Simulation summary

With DFT-HSE06, we obtain for the yttrium zinc telluride Y₂Zn₂Te (space group No. 187) (remark: without LO-TO splitting) a highest optical phonon frequency at Γ of 205 cm-1.
Calculations on intermetallic Mg₄IrCuSn₂ (space group No. 187) with MS-PBEl yield a volume per atom of 19.4 Å³/atom.
With MACE-MPA-0 (machine-learned potential), we obtain for the calcium niobium oxide Ca₄Nb₂O₉ (space group No. 176) a volume per atom of 14.4 Å³/atom.
Calculations on ordered NaKS₀.₅Se₀.₅ (space group No. 99) with DFT-r2SCAN yield a theoretical lowest direct bandgap of 2.243 eV.